Computed values

beta-Ga2O3 (C2/m), interstitial C, net spin 0 μB at charge +2 and 1 μB at charge +1 | DD-r2SCAN (remark: one charge is never the lowest (negative U); the host also self-traps holes; such values missed their lab check) | vertical photoluminescence energy for hole capture at charge +1: 2.85 eV
cubic cadmium(II) telluride (F-43m), non-dissociated 60° dislocation, Burgers vector 1/2⟨110⟩, line along ⟨110⟩, glide plane (111), core structure: glide set, with a 5/7 ring and a single period, dipole array with cores 22 Å apart | r2SCAN (remark: this method missed its lab check; depends a little on where the elastic correction puts the line; the structures' cores lie at unlike spacings) | average excess core energy per unit length of the Cd and Te cores over the most stable r2SCAN structure: 0.038 eV/Å
Sn monovacancy in a freestanding 1T-phase SnS2 monolayer | HSE06 (remark: the same atoms are lower as another defect; such values missed their lab check) | (2+/0) transition level above the valence band: 0.68 eV | (2+/0) transition level below the conduction band: 1.84 eV | vacuum-referenced (+2/0) charge transition level: -6.76 eV
amorphous SiO2 with 4.1 Si-CH3 per nm², C atom (bonded to H, O and 2 C) of intact adsorbed AlMe2(OiPr), coverage 0.69 per nm² | r2SCAN+rVV10 (remark: one small patch, and a learned potential made the glass) | bonded C–H distance: 1.09 angstrom | bonded C–O distance: 1.47 angstrom | smallest bond length d(C–C): 1.50 angstrom | longest C-C bond distance: 1.51 angstrom | vertical position with respect to the top non-H surface atom prior to adsorption: -2.0 angstrom
CH* on Al/Ni-terminated NiAl(110) | rev-vdW-DF2 | sum of net atomic Bader charges over the adsorbate: -1.45 e | work function change upon adsorption at one adsorbate per 0.94 nm²: -0.12 eV | highest adsorbate normal-mode frequency (harmonic approximation): 2914 cm⁻¹
non-crystalline Ta2O5 with 4.7 surface OH groups per square nanometer, full inhibitor layer of acetic acid (bound by AcOH + OH* → C2H3O2* + H2O), 1.27 nm² supercell, coverage of 3.9 molecules/nm² | r2SCAN+rVV10 (remark: one patch of a glass that a learned potential made; some protons have moved; the slab has a lower form) | mean d_O-Ta at the adsorbate-surface interface: 2.11 angstrom | mean d_C-Ta at the adsorbate-surface interface: 2.54 angstrom | mean Bader charge of the largest adsorbed fragment of a molecule: -0.51 e | change in the cell's dipole moment from the uninhibited surface (positive if its positive end points outward): 0.08 e Å
the gas-phase dissociative ionization e⁻ + NbO2(OH) → NbO(OH)⁺ + O + 2 e⁻ | ωB97M-V//ωB97X-D3(BJ) (remark: not checked against measurements) | 0 K thermochemical threshold energy: 13.98 eV
originally adsorbate-free amorphous InGaZnO4 following an uptake of 1.7 HF per nm², in-plane supercell area: 1.16 nm2 | r2SCAN+rVV10 (remark: a rebuilt layer, which a real surface needn't reach; one patch of a glass that a learned potential made) | broken backbonds per supercell: 1
the reaction Nb(CO)2* → Nb(CO)* + CO* on Si-terminated NbSi2(10-12) | harmonic transition-state theory on RPBE//rev-vdW-DF2 (remark: the barrier may be too low, as DFT didn't follow the whole path) | decadic logarithm of the forward rate coefficient in s⁻¹ at 200 °C: 4.9 | decadic logarithm of the forward rate coefficient in s⁻¹ at 300 °C: 6.2 | decadic logarithm of the forward rate coefficient in s⁻¹ at 400 °C: 7.1
Cl* on Rh(111) | optB88-vdW//rev-vdW-DF2 (remark: the same calculation in rev-vdW-DF2 missed its lab check) | adsorption energy ΔE_ads (exothermic negative): -3.52 eV | ΔE_form (ref. HCl(g) and H2(g)): -1.32 eV
BHF2/Mo(111) | RPBE//rev-vdW-DF2 (remark: the same calculation in rev-vdW-DF2 missed its lab check on binding energies) | harmonic ΔG_ads at 200 °C, 10 Pa: 0.61 eV | harmonic ΔG_ads at 300 °C, 10 Pa: 0.86 eV | harmonic ΔG_ads at 400 °C, 10 Pa: 1.11 eV
elemental silicon, substitutional nitrogen, global-minimum configuration found for each charge state | HSE06 | (+1/0) charge transition level above the VBM at -1.5% hydrostatic volume change: 0.546 eV | (+1/0) charge transition level above the VBM at +1.5% hydrostatic volume change: 0.409 eV | thermodynamic transition level +1/0 above the valence band edge for -2% biaxial strain on (001), in the most stable defect orientation: 0.481 eV | thermodynamic transition level +1/0 above the valence band edge for +2% biaxial strain on (001), in the most stable defect orientation: 0.182 eV | thermodynamic transition level (+1/0) relative to the valence band maximum, uniaxial stress along [110] giving -1% strain, energetically preferred orientation: 0.371 eV | thermodynamic transition level (+1/0) relative to the valence band maximum, uniaxial stress along [110] giving +1% strain, energetically preferred orientation: 0.347 eV
free-standing (001) slab of polar orthorhombic (Pca21) ZrO2 with 6 cation layers, polar axis c, each side gains 1 HCl for every 27 Å² cell, face names follow the film's polarization when cut | LDA on r2SCAN+rVV10 geometries (remark: not checked against measurements; the film left that phase as it relaxed, and what it became depends on the search; rough, as the bare film leaves this phase) | integral adsorption energy per HCl, starting from the uncovered film (negative for exothermic uptake): -2.113 eV
tetragonal barium metatitanate (P4mm), phosphorus interstitial, Δμi = 0 for all elements, relative to the elemental phases | HSE06 (remark: the perfect host is probably unstable at 0 K; a lower state may be missing; not checked against measurements) | formation energy in the +3 charge state with the Fermi level at the valence band maximum: -4.46 eV | formation energy in the -1 charge state with the Fermi level at the valence band maximum: 8.85 eV
the gas-phase reaction MoO2I → MoO2 + I | PBE0-D3(BJ) (remark: not checked against measurements) | reaction enthalpy at 298 K: 308.2 kJ mol⁻¹ | reaction entropy at 298 K and 1 bar: 117 J/(mol K)
loss of H2O⁺ from gaseous TiCl4(OH2)⁺ to leave neutral TiCl4 | ωB97M-V//ωB97X-D3(BJ) (remark: not checked against measurements) | 0 K dissociation energy: 2.74 eV
SiH2SiH2* decomposition to 2 SiH2* over silicon-terminated TiSi(210) (axis convention b < c < a) | harmonic transition-state theory on RPBE//rev-vdW-DF2 (remark: the saddle has no imaginary mode on a rigid slab) | decadic logarithm of the forward rate coefficient in s⁻¹ at 200 °C: 4.1 | decadic logarithm of the forward rate coefficient in s⁻¹ at 300 °C: 5.6 | decadic logarithm of the forward rate coefficient in s⁻¹ at 400 °C: 6.8 | log10(k_rev/s⁻¹) at 300 °C, per site at unit coverages: 9.0
clean (100) surface of germanium with p(2×2) ordering of buckled dimers, O atom (bonded to 2 Ge of the surface) of reacted N2O (split into N2 (with no bond to the surface) and O (on Ge)), surface concentration Γ = 0.78 nm⁻² | HSE06 ΔSCF on r2SCAN+rVV10 geometries (remark: other products may be lower) | binding energy Eb of the oxygen 1s level with respect to the vacuum level of the surface without adsorbates (calibrated to one measured line): 534.66 eV
amorphous In-Ga-Zn-O (In:Ga:Zn = 1:4:1), O atom (bonded to 1 In and 2 Ga; 3.39 Å from the defect) at interstitial H (charge +1; as a hydroxyl; nearest metals In at 2.4 Å, Ga at 2.5 Å, Ga at 2.6 Å, Ga at 2.8 Å and Ga at 3.0 Å) | r2SCAN (remark: such values missed their lab check; a learned potential made the glass) | ¹⁷O quadrupolar coupling constant C_Q: 6.35 MHz | ηQ: 0.25
bcc W(100) under a thin melt-quenched WO3 layer, layer of 45 atoms per nm², mean of 2 samples, 161 Å² surface cell | r2SCAN (remark: not checked against measurements; a learned potential made the layer; the bare face reconstructs in this cell; a lower electronic state was found but not used) | k∥-conserving fraction of electron reflection: 0.44 | electron band-switching probability on reflection: 0.40
solution-phase reaction H2O + SiF(OH)(OSiH3)2 → SiH3(OH) + SiF(OH)2(OSiH3) (solvent: water), 1 mol dm⁻³ in pure water, undissociated forms, no explicit solvent | ωB97M-V/C-PCM//B3LYP-D4 (remark: checked against only a few measurements) | reaction Gibbs energy ΔrG at 25 °C: 4.3 kJ mol⁻¹
the reaction SiF3I* → SiF2I* + F* on Si-terminated hexagonal MoSi2(10-11) | harmonic transition-state theory on r2SCAN+rVV10//rev-vdW-DF2 (remark: the same calculation in rev-vdW-DF2 missed its lab check on barriers; a lower path, on which other bonds change too, may exist; further bonds break past the saddle) | decadic logarithm of the forward rate coefficient in s⁻¹ at 200 °C: 0.2 | decadic logarithm of the forward rate coefficient in s⁻¹ at 300 °C: 2.2 | decadic logarithm of the forward rate coefficient in s⁻¹ at 400 °C: 3.7 | log10(k_rev/s⁻¹) at 300 °C, per site at unit coverages: -3.5 | log10 of the reaction probability per incident gas molecule at 300 °C: -11.0
the aqueous equilibrium [Cr(H2O)6]³⁺ + C2H4NO2⁻ ⇌ [Cr(C2H4NO2)(H2O)4]²⁺ + 2 H2O, ligand, in any protonation state: glycinate | ωB97M-V/C-PCM//B3LYP-D4 with no outer waters (remark: the same calculation in ωB97M-V/SMD missed its lab check) | log10 of the complex formation constant at 25 °C: 32.3
MnP-type NiSi(010) with one surface Si vacancy per cell, cell cross-section parallel to the surface: 114 Å² | PBEsol + Boltzmann transport (remark: the same calculation in r2SCAN missed its lab check on pure metals) | surface diffuseness 1 − p (0 = fully specular): 0.691 | surface-scattering contribution to the resistivity–thickness product per surface, thick-film limit, averaged over current directions: 15.02 μΩ cm nm | excess resistivity × film thickness per surface, thick-film limit, for current flow along [100]: 12.53 μΩ cm nm | excess resistivity × film thickness per surface, thick-film limit, for current flow along [001]: 17.53 μΩ cm nm | effective diffuse-scattering area per defect: 33.9 Å² | defect contribution to resistivity times film thickness, relative to the clean surface and normalized to 1 defect/nm²: 7.37 μΩ cm nm
gas-phase reaction Hf(CH3O)(MeCp)2(CH3) + SiH3OH → Hf(OSiH3)(MeCp)2(CH3) + CH3OH, second reactant: a molecular model of a lone silanol, in its smallest model; surface modeled: silica | PBE0-D3(BJ)//ωB97X-D3(BJ) (remark: not checked against measurements) | activation enthalpy at 298 K relative to the separated reactants on the singlet surface: -10.2 kJ mol⁻¹
ruthenium-electrode stack, Ru(0001)/a-Al2O3/Ru(0001), with one oxygen vacancy, within the amorphous Al2O3 layer, d = 9.4 Å from the electrode's outermost plane, interface 1, 4 Al neighbours, 10.5×10¹³ cm^-2 | HSE06 (remark: one site in one model; run without spin) | stable charge state for EF at the electrode Fermi level: 2 e | electron transfer to the electrode from the defect (QTAIM/Bader), number of electrons: 0.98 | minimum Al-Al distance across the vacant site: 2.93 angstrom
short-circuited Mo(110)/Hf0.5Zr0.5O2(001)/Mo(110) capacitor with a polar Pca2_1 film, 8 cation planes thick, ordered alloy, bcc Mo strained to fit the film, abrupt single-domain model, polarization counted from cubic fluorite, with 1/2 F added for each outermost cation at its top interface, polarized toward the top interface, at the interface that the polarization points toward | r2SCAN+rVV10 (remark: not checked against measurements) | interplanar distance from the film's interfacial cation layer to the nearest electrode plane: 2.73 angstrom | buckling of the interfacial electrode plane: 0.32 angstrom | σ_Bader (electrode half next to the interface): 1.86 e/nm² | average Bader charge of the film's outermost F atoms: -0.81 e | average Bader charge of the film's outermost O atoms: -1.26 e | furthest extent of the film's fluorine beyond its last cation layer towards the electrode: 0.20 angstrom
a-In-Zn-O (cation ratio In:Zn = 1:1), Zn atom (neighbours O at 1.96, 1.98, 2.00 and 2.14 Å; H at 1.72 Å; nearest metal In at 3.06 Å; 1.72 Å from the defect) at interstitial H (charge 0; as H on metal; nearest metals Zn at 1.7 Å, Zn at 1.9 Å, Zn at 2.5 Å, Zn at 3.1 Å and Zn at 3.1 Å) | LAK on r2SCAN geometries (remark: a learned potential made the glass; the structure isn't a minimum in HSE06; this form is never the stable one in HSE06) | integrated s spin density within the atom's PAW sphere: -0.008 electrons | p contribution to the atom's net spin in its projector augmented-wave (PAW) sphere: 0.000 electrons | spin-up minus spin-down d occupation in the atom's PAW sphere: 0.077 electrons
dissociative electron ionisation of an isolated SnCl3(NSi2H6) molecule into SnCl2(NSi2H6)⁺, atomic chlorine and 2 outgoing electrons | B2GP-PLYP-D3(BJ)//ωB97X-D3(BJ) (remark: not checked against measurements) | 0 K thermochemical threshold energy: 11.45 eV
Zr(NEtMe)4 adsorbed on amorphous Al2O3 with 7.2 OH per nm², undissociated, 0.45 molecules/nm² | r2SCAN+rVV10 (remark: one small patch, and a learned potential made the glass; the surface is metastable, as it has a lower form; at best metastable, as a reacted form is lower in r2SCAN+rVV10; a bond of the surface opens) | distortion energy of the surface on adsorption: 1.29 eV | adsorbate preparation energy: 1.45 eV | interaction energy of the strained adsorbate and surface in the distortion/interaction analysis: -4.64 eV | nonlocal dispersion contribution to the adsorption energy: -0.94 eV
antipolar Pbca phase of Hf0.5Zr0.5O2 with 6.25% cation-site Ga and 3.12% anion-site F substitution, no applied stress, one SQS realization with cell contents Hf15Zr15Ga2O62F2 | LDA (remark: not checked against measurements) | pseudocubic lattice parameter, shortest axis: 4.954 angstrom | intermediate edge length of the pseudocubic cell: 5.014 angstrom | max(apc, bpc, cpc): 5.181 angstrom
a regular O atom near the interface of amorphous Al2O3 on amorphous InGa3Zn2O8, 5.2 Å into the amorphous Al2O3 from interface 1, total charge +1, reaction: O-H → H on another O, sought towards the channel's middle | r2SCAN + transition-state theory with a kT/h prefactor (remark: one path at one site in one model; the reactants have a lower arrangement; not checked against measurements) | log10 of the forward rate constant (s⁻¹) from the ZPE-corrected barrier at 125 °C: 8.6 | log10 of the forward rate constant (s⁻¹) from the ZPE-corrected barrier at 400 °C: 10.6